{"formula": "wolframite-type scandium tantalate", "case": "Sc-site Sn (Sn_{Sc}), 1 in every 4 substituted", "xc": "GGA-PBEsol", "theoretical maximum gap around the Fermi energy [eV]": 2.909, "theoretical E_LUMO − E_HOMO [eV]": 0.000}
{"formula": "rhombohedral CsNiF3 (cesium nickel fluoride)", "sg": "R3m", "case": "Ni-site Sb (Sb_{Ni}) (site 1 of 2), 1 in every 6 substituted", "xc": "HSE06 hybrid DFT", "remark": "doubtful: the moment doesn't fit the electron count, so bands are partly filled on this k-mesh", "theoretical maximum gap around the Fermi energy [eV]": 3.217, "theoretical E_LUMO − E_HOMO [eV]": 0.000, "total spin moment per cell [Bohr magnetons]": 1.999, "maximum local spin moment [Bohr magnetons]": 1.787}